GaFe6(01-15) slab in #166 / r2SCAN / specific surface energy: 2.23 J/m2
Ga2SrTe2Se2(023) slab in #66 / r²SCAN+rVV10 (remark: may be polar) / specific surface energy: 0.47 J/m2
TiPt2Cu in I4/mmm, (001) surface / r²SCAN+rVV10 / specific surface energy: 2.80 J/m2
SnBe16Zn15Te32(112) slab in #119 / r2SCAN / specific surface energy: 0.56 J/m2
LiBaYTe3 in Cmcm, (011) surface / r²SCAN+rVV10 / specific surface energy: 0.47 J/m2
Nb11W5 in Pm-3m, (110) surface / r2SCAN / specific surface energy: 2.60 J/m2
Al6Ca4O12S(110) slab in #217 / r2SCAN (remark: may be polar) / specific surface energy: 1.51 J/m2
Hf2GaC in P63/mmc, (10-10) surface / r2SCAN / specific surface energy: 1.97 J/m2
Bi4Cd3Sb2(01-2) slab in #2 / r²SCAN+rVV10 / specific surface energy: 0.48 J/m2
Li2In2GeSe6 in Cc, (11-1) surface / r2SCAN / specific surface energy: 0.36 J/m2
Tl3NbTe4 in I-43m, (110) surface / r²SCAN+rVV10 / specific surface energy: 0.25 J/m2
BiCuS in Pnma, (201) surface / r2SCAN / specific surface energy: 0.31 J/m2
IrMoTi2(311) slab in #225 / r²SCAN+rVV10 / specific surface energy: 3.03 J/m2
PdCoV6(221) slab in #200 / r2SCAN / specific surface energy: 2.76 J/m2
Sc2Ir5AlB2 in P4/mbm, (211) surface / r2SCAN / specific surface energy: 2.52 J/m2
ordered Zr1.5Ti0.5Cu(100) slab in #227 / r2SCAN / specific surface energy: 1.84 J/m2
BiBaO2Cl(010) slab in #63 / r²SCAN+rVV10 / specific surface energy: 0.45 J/m2
ZnRu5V4(0001) slab in #166 / r2SCAN / specific surface energy: 2.38 J/m2
UNiGa5 in P4/mmm, (113) surface / r2SCAN / specific surface energy: 1.36 J/m2
BaSr7Ti8O24 in Pm-3m, (310) surface / r2SCAN (remark: may be polar) / specific surface energy: 1.43 J/m2
ScMg2Ag in F-43m, (100) surface / r2SCAN / specific surface energy: 1.09 J/m2
Ba2Mg17 in R-3m, (11-20) surface / r²SCAN+rVV10 / specific surface energy: 0.80 J/m2
Ga3RuN20O56(010) slab in #5 / r²SCAN+rVV10 (remark: may be polar) / specific surface energy: 0.22 J/m2
NaSbBr4 in P2/c, (010) surface / r²SCAN+rVV10 / specific surface energy: 0.19 J/m2